First-principles data

| Compound | Space group | observed | Theory | Remark | Result |
|---|---|---|---|---|---|
| Ni3Na2Cl8 | R-3m | - | r2SCAN+U | - | ρ_calc 2.97 g cm⁻³; energy relative to competing phases 20 meV per atom |
| Ga8O5(BO4)(BO3)3 | Cm | Ga8O5(BO4)(BO3)3 (C2/m): band gap = 4.46 eV (powder, hydrothermal synthesis) | r2SCAN+rVV10 | - | calculated band gap 3.56 eV |
| zinc aluminum sulfide | Cm | - | DFT-r2SCAN | - | total magnetic moment per atom 0.00 μ_B/atom |
| AlNi2Fe6 | R-3 | - | DFT-r2SCAN | - | bulk modulus B 173 GPa |
| Ta2HfO7 | P2_1/c | - | r2SCAN+rVV10 | - | volume per atom 11.7 Å³ per atom |
| P3N5 | P21/c | P3N5 (α): density = 2.77 g/cm³ | DFT-r2SCAN | - | ρ_calc 2.94 g cm⁻³; energy relative to competing phases 50 meV per atom; cohesive energy per atom 4.63 eV per atom |
| Fe3Li5O8 | C2/m | - | r2SCAN+U | - | ΔE_f -1.85 eV per atom |
| CrDyTeO6 | P-31c | - | PBEsol+DMFT at 600 K, paramagnetic | 4f moments left out; 4f levels left out | highest DMFT-calculated instantaneous local moment along the quantization axis 3.07 μ_B; maximum single-axis long-lived local moment of the paramagnetic phase from DMFT 2.90 μ_B; calculated energy gap of the paramagnetic state from dynamical mean-field theory 2.9 eV |
| TaCo2O5 | P-1 | - | DFT-HSE06 | - | calculated direct band gap 3.13 eV; ρ_calc 7.63 g cm⁻³ |
| zavaritskite (BiOF) | P4/nmm | - | DFT-r2SCAN | - | shear elastic modulus 33 GPa; Young's modulus 88 GPa |
| Rh5Co3 | Amm2 | - | DFT-r2SCAN | - | total magnetic moment per atom 1.17 μ_B/atom |
| TaLiO2 | R3m | - | DFT-r2SCAN | - | ΔE_f -2.53 eV per atom |
| HfSbSiSe6 | P-1 | - | r2SCAN+rVV10 | - | ρ_calc 5.39 g cm⁻³; energy relative to competing phases 75 meV per atom; cohesive energy per atom 4.08 eV per atom |
| ScMnMg3N4 | P2/c | - | DFT-HSE06 | - | calculated band gap 1.20 eV |
| Mn2GeTaSe6 | P3 | - | r2SCAN+rVV10 | the magnetic order is undecided | total magnetic moment per atom 0.45 μ_B/atom |
| Mn8Ti3Sc | Cm | - | r2SCAN+DMFT at 600 K with a fixed double counting | - | share of the density of states projected onto magnetic ions at the poorer gap edge in dynamical mean-field theory (0 if there is no gap or a wide band sets it) 0.00 % |